formula, system, theory, remark, result
surface reaction Co(CH3NC(CH3)NCH2)(Me-amd)(ads) → Co(Me-amd)(ads) + CH3NC(CH3)NCH2(ads) on CoSi2(110) (Co/Si termination), "Me-amd: N,N'-dimethylacetamidinate", rev-vdW-DF2, this method puts whole depositions too far uphill, "energy change of the surface reaction, each species adsorbed on its own -2.37 eV"
Ru(10-10) bearing 1.1 terrace Br per nm², "etch step *RuBr + *Br → RuBr2(g) (the Ru is an adatom, and takes Br from the terrace), 0.92 nm² surface cell", rev-vdW-DF2//r²SCAN+rVV10, not checked against measurements; its electronic state is in doubt; r2SCAN+rVV10's magnetism here may be an artefact; the open-shell product is less sure, net reaction energy after product desorption 6.71 eV